DFT results

With r2SCAN0, we obtain for SrCaTiPtO6 (I-4) (remark: doubtful: the cell and its end members may not have kept one structure) an energy of mixing ΔE_mix (reference states: Sr2TiPtO6 and Ca2TiPtO6, both in space group I4/m) of 7.064 meV per atom. With LDA (VWN), we obtain for Ni2Ge (Pmmn) a density of states within about 0.2 eV of the Fermi energy of 0.409 states/eV per atom. Calculations on Ti2WNi (P4/mmm) with PET-OMat-S (machine-learned potential) yield a volume per atom of 14.9 Å^3/atom. With DFT (PBEsol), we obtain for double perovskite Ba2ScSbO6 a bulk modulus B0 of 153 GPa. Calculations on TaNb2V2N5 (P3m1) with optB88-vdW yield a density of states within about 0.2 eV of the Fermi energy of 0.146 states/eV per atom. Calculations on ZrTi3Pd2 (Amm2) with r2SCAN meta-GGA yield a volume per atom of 17.0 Å^3/atom. With DFT (PBEsol), we obtain for Na2InPb (F-43m) (at the lattice parameters of Na2CdPb) a calculated energy band gap of 0.00 eV. Calculations on Ti4GaPb (P-6m2) with PET-MAD-S 1.6 (machine-learned potential) yield a bulk modulus B0 of 108 GPa. With DFT (PBEsol), we obtain for InGaBAs3 (Imm2) a volume per atom of 21.0 Å^3/atom. With r2SCAN meta-GGA, we obtain for Ta6AgAu3 (Amm2) (remark: without LO-TO splitting) a highest optical phonon frequency at Γ of 183 1/cm. With r2SCAN meta-GGA, we obtain for AlNbO4 (Cmmm) a volume per atom of 10.3 Å^3/atom. Calculations on Mg2CoZn2Cu (C2/m) with HISS yield a bulk modulus B0 of 95 GPa. Calculations on rock-salt CaSe (Fm-3m) with PBEsol on HSE06 bands+SOC yield an orientation-averaged electron mobility at 300 K of 67.22 cm²/Vs, an electron mobility along the stress direction at 300 K of 67.22 cm²/Vs, an average electron mobility perpendicular to the stress at 300 K of 67.22 cm²/Vs, a direction-averaged hole drift mobility at 300 K of 39.38 cm²/Vs, a hole mobility along the stress direction at 300 K of 39.38 cm²/Vs and a mean hole mobility transverse to the applied stress at 300 K of 39.38 cm²/Vs. Calculations on PtZn2Ge (P6_3/mmc) with PET-OMat-S (machine-learned potential) yield a bulk modulus B0 of 108 GPa. Calculations on Mo3Co (Cmmm) with MACE-MPA-0 (machine-learned potential) yield a bulk modulus B0 of 286 GPa. Calculations on V3Mo3Sb2 (R32) with TM yield a volume per atom of 15.5 Å^3/atom.